{"compound": "α-Al2O3 (0001) (hydroxylated, bridging OH: 15.3 nm⁻²)", "system": "F atom (bonded to Si; accepting an H bond from O; one of 2 alike) of intact adsorbed SiF2, adsorbed at an areal density of 0.73/nm²", "method": "r2SCAN+rVV10", "bond length F-Si [Å]": 1.65, "hydrogen-bond length from H to its acceptor (accepted from O) [Å]": 2.17, "height above the adsorbate-free surface's top heavy atom [Å]": 2.3}